Task: estimate the r2SCAN+rVV10 result for the Hf-Bi compound HfBi (space group Pmmn, no. 59).
Answer: colour CIELAB (L*) 74, colour CIELAB (a*) 0.00, colour CIELAB (b*) 1 and colour CIELAB (C*) 1

Task: estimate the r2SCAN+rVV10 result for Sn3Sb4 (space group R-3m).
Answer: colour CIELAB (L*) 94, colour CIELAB (a*) 0.00, colour CIELAB (b*) 0.00 and colour CIELAB (C*) 0.00

Task: estimate the r²SCAN result for LaMg2Ir2 (space group I4/mmm).
Answer: colour CIELAB (L*) 80, colour CIELAB (a*) 0.00, colour CIELAB (b*) -1 and colour CIELAB (C*) 1

Task: estimate the r²SCAN result for Sc2Ni3IrGe4 (space group P-4m2).
Answer: colour CIELAB (L*) 76, colour CIELAB (a*) 2, colour CIELAB (b*) 1 and colour CIELAB (C*) 2